At the DFT (PBEsol) level, GB diffusion of Be in the Σ5 (310)[001] symmetric tilt GB of fcc Rh (remark: the same calculation in r2SCAN missed its lab check) shows an E$_{a}$ along [001], with any defect formation energy included of 1.68 eV, an E$_{a}$ along [1$\bar{3}$0], with any defect formation energy included of 1.73 eV, an activation energy in the easiest direction minus the bulk value of -1.68 eV and an E$_{a}$,gb(min) − E$_{a}$,bulk + ΔE$_{seg}$ of -2.66 eV.
According to HSE06 hybrid DFT, Si self-diffusion along the Σ3 (112)[1-10] symmetric tilt grain boundary in diamond-cubic Si (charge 0) (remark: not checked against measurements) has an E$_{a}$ along [1$\bar{1}$0], with any defect formation energy included of 2.95 eV and an E$_{a}$ along [11$\bar{1}$], with any defect formation energy included of 4.09 eV.
According to DFT (PBEsol), Al diffusion along the coincidence interface of Cu(001) with TiN(001) (matched at 13:9 surface cells, rotated by 33.7°, TiN strained by 1.5% and 1.5%) (remark: the same calculation in r2SCAN missed its lab check; an idealized interface) has an E$_{a}$ along [110], with any defect formation energy included of 1.37 eV, an E$_{a}$ along [$\bar{1}$10], with any defect formation energy included of 1.37 eV, an activation energy in the easiest direction minus the bulk value of -0.62 eV and an E$_{a}$,gb(min) − E$_{a}$,bulk + ΔE$_{seg}$ of -0.83 eV.
According to r2SCAN meta-GGA, N diffusion along the Σ7 (21-30)[0001] symmetric tilt grain boundary in hcp Ru (remark: this method missed its lab check) has an E$_{a}$ along [0001], with any defect formation energy included of 0.61 eV, an E$_{a}$ along [4$\bar{5}$10], with any defect formation energy included of 1.83 eV, an activation energy in the easiest direction minus the bulk value of -0.40 eV and an E$_{a}$,gb(min) − E$_{a}$,bulk + ΔE$_{seg}$ of -2.13 eV.
According to DFT (PBEsol), W diffusion along the Σ19 (116)[1-10] symmetric tilt grain boundary in bcc Mo (remark: the same calculation in r2SCAN missed its lab check) has an E$_{a}$ along [1$\bar{1}$0], with any defect formation energy included of 1.55 eV and an E$_{a}$ along [33$\bar{1}$], with any defect formation energy included of 3.29 eV.
At the r2SCAN meta-GGA level, Cu diffusion along the Σ19 (331)[1-10] symmetric tilt grain boundary in fcc Al (remark: this method missed its lab check) shows an E$_{a}$ along [1$\bar{1}$0], with any defect formation energy included of 0.19 eV, an E$_{a}$ along [11$\bar{6}$], with any defect formation energy included of 1.32 eV, an activation energy in the easiest direction minus the bulk value of -1.20 eV and an E$_{a}$,gb(min) − E$_{a}$,bulk + ΔE$_{seg}$ of -1.54 eV.
At the RPBE level, B diffusion along the Ir(111)/N-terminated TiN(111) coincidence interface (matched at 16:13 surface cells, rotated by 13.9°, TiN strained by 0.8% and 0.8%) (remark: the same calculation in r2SCAN missed its lab check; an idealized interface) shows an E$_{a}$ along [$\bar{1}$01], with any defect formation energy included of 1.52 eV, an E$_{a}$ along [1$\bar{2}$1], with any defect formation energy included of 1.52 eV, an activation energy in the easiest direction minus the bulk value of -0.74 eV and an E$_{a}$,gb(min) − E$_{a}$,bulk + ΔE$_{seg}$ of -2.21 eV.
According to DFT (PBEsol), Ag diffusion along the Rh(111)/Ti-terminated TiN(111) coincidence interface (matched at 16:13 surface cells, rotated by 13.9°, TiN strained by -0.4% and -0.4%) (remark: the same calculation in r2SCAN missed its lab check; an idealized interface; metastable, as the host can rebuild around the defect) has an E$_{a}$ along [$\bar{1}$01], with any defect formation energy included of 3.39 eV, an E$_{a}$ along [1$\bar{2}$1], with any defect formation energy included of 3.39 eV, an activation energy in the easiest direction minus the bulk value of -0.43 eV and an E$_{a}$,gb(min) − E$_{a}$,bulk + ΔE$_{seg}$ of -0.74 eV.
According to DFT (PBEsol), Ga diffusion in bulk fcc Ir (remark: the same calculation in r2SCAN missed its lab check) has an overall diffusion activation energy (migration plus any defect formation) of 4.29 eV.
According to RPBE+D4, C diffusion along the coincidence interface of Rh(111) with two sheets of graphene (matched at 13:16 surface cells, rotated by 13.9°, graphene strained by -1.6% and -1.6%) (remark: the same calculation in r2SCAN missed its lab check; an idealized interface; its electronic state is unsure; its dispersion energy is unsure) has an E$_{a}$ along [$\bar{1}$01], with any defect formation energy included of 0.84 eV, an E$_{a}$ along [1$\bar{2}$1], with any defect formation energy included of 0.84 eV, an activation energy in the easiest direction minus the bulk value of -0.99 eV and an E$_{a}$,gb(min) − E$_{a}$,bulk + ΔE$_{seg}$ of -1.34 eV.
At the DFT (PBEsol) level, diffusive transport of oxygen in the bulk of tungsten (remark: the same calculation in r2SCAN missed its lab check) shows an overall diffusion activation energy (migration plus any defect formation) of 0.20 eV.
According to RPBE, F diffusion along the coincidence interface of Rh(111) with N-terminated wurtzite AlN(000-1) (matched at 4:3 surface cells, rotated by 30°, AlN strained by -0.1% and -0.1%) (remark: the same calculation in r2SCAN missed its lab check; an idealized interface) has an E$_{a}$ along [$\bar{1}$01], with any defect formation energy included of 1.47 eV, an E$_{a}$ along [1$\bar{2}$1], with any defect formation energy included of 1.47 eV, an activation energy in the easiest direction minus the bulk value of -0.85 eV and an E$_{a}$,gb(min) − E$_{a}$,bulk + ΔE$_{seg}$ of -2.88 eV.
At the DFT (PBEsol) level, Al diffusion along the Σ11 (332)[1$\bar{1}$0] symmetric tilt grain boundary in fcc Cu (remark: the same calculation in r2SCAN missed its lab check) shows an E$_{a}$ along [1$\bar{1}$0], with any defect formation energy included of 1.27 eV and an E$_{a}$ along [11$\bar{3}$], with any defect formation energy included of 1.71 eV.
According to r2SCAN meta-GGA, Ta diffusion along the Mo(110)/β-Si$_{3}$N$_{4}$(0001) coincidence interface (matched at 15:2 surface cells, rotated by 19.5°, Si3N4 strained by 3.6% and 1.5%) (remark: this method missed its lab check; an idealized interface) has an E$_{a}$ along [$\bar{1}$11], with any defect formation energy included of 4.10 eV, an E$_{a}$ along [1$\bar{1}$2], with any defect formation energy included of 4.10 eV, an activation energy in the easiest direction minus the bulk value of -0.39 eV and an E$_{a}$,gb(min) − E$_{a}$,bulk + ΔE$_{seg}$ of -0.81 eV.
According to RPBE, O diffusion along the Al(111)/Ti-terminated TiN(111) coincidence interface (matched at 13:12 surface cells, rotated by 16.1°, TiN strained by -1.7% and -1.7%) (remark: the same calculation in r2SCAN missed its lab check; an idealized interface) has an E$_{a}$ along [$\bar{1}$01], with any defect formation energy included of 0.95 eV, an E$_{a}$ along [1$\bar{2}$1], with any defect formation energy included of 0.95 eV, an activation energy in the easiest direction minus the bulk value of -0.06 eV and an E$_{a}$,gb(min) − E$_{a}$,bulk + ΔE$_{seg}$ of -0.47 eV.
According to r2SCAN meta-GGA, interfacial diffusion of Ga at the Cu(111)/TaN(0001) coincidence interface with N-terminated WC-type TaN (matched at 4:3 surface cells, rotated by 30°, TaN strained by -0.6% and -0.6%) (remark: this method missed its lab check; an idealized interface) has an E$_{a}$ along [$\bar{1}$01], with any defect formation energy included of 0.97 eV, an E$_{a}$ along [1$\bar{2}$1], with any defect formation energy included of 0.97 eV, an activation energy in the easiest direction minus the bulk value of -0.90 eV and an E$_{a}$,gb(min) − E$_{a}$,bulk + ΔE$_{seg}$ of -0.95 eV.
At the DFT (PBEsol) level, interfacial diffusion of Ru at the Rh(111)/TaN(0001) coincidence interface with Ta-terminated WC-type TaN (matched at 16:13 surface cells, rotated by 13.9°, TaN strained by 1.5% and 1.5%) (remark: the same calculation in r2SCAN missed its lab check; an idealized interface) shows an E$_{a}$ along [$\bar{1}$01], with any defect formation energy included of 3.31 eV and an E$_{a}$ along [1$\bar{2}$1], with any defect formation energy included of 3.31 eV.
According to r2SCAN meta-GGA, Al diffusion along the coincidence interface of Ru(0001) with Ta-terminated WC-type TaN(0001) (matched at 16:13 surface cells, rotated by 13.9°, TaN strained by 2.2% and 2.2%) (remark: this method missed its lab check; an idealized interface) has an E$_{a}$ along [2$\bar{1}$$\bar{1}$0], with any defect formation energy included of 3.60 eV, an E$_{a}$ along [01$\bar{1}$0], with any defect formation energy included of 3.60 eV, an activation energy in the easiest direction minus the bulk value of -1.16 eV and an E$_{a}$,gb(min) − E$_{a}$,bulk + ΔE$_{seg}$ of -1.48 eV.
According to DFT (PBEsol), H diffusion along the coincidence interface of Cu(111) with Ta-terminated trigonal Ta2N(0001) (matched at 13:9 surface cells, rotated by 13.9°, Ta2N strained by -1.2% and -1.2%) (remark: the same calculation in r2SCAN missed its lab check; an idealized interface) has an E$_{a}$ along [$\bar{1}$01], with any defect formation energy included of 0.51 eV, an E$_{a}$ along [1$\bar{2}$1], with any defect formation energy included of 0.51 eV, an activation energy in the easiest direction minus the bulk value of 0.10 eV and an E$_{a}$,gb(min) − E$_{a}$,bulk + ΔE$_{seg}$ of -0.35 eV.
At the DFT (PBEsol) level, S diffusion along the coincidence interface of Cu(111) with N-terminated wurtzite AlN(000-1) (matched at 13:9 surface cells, rotated by 13.9°, AlN strained by -2.2% and -2.2%) (remark: the same calculation in r2SCAN missed its lab check; an idealized interface; the cell's two interfaces act on each other across the thin layer) shows an E$_{a}$ along [$\bar{1}$01], with any defect formation energy included of 0.54 eV, an E$_{a}$ along [1$\bar{2}$1], with any defect formation energy included of 0.54 eV, an activation energy in the easiest direction minus the bulk value of -1.08 eV and an E$_{a}$,gb(min) − E$_{a}$,bulk + ΔE$_{seg}$ of -1.76 eV.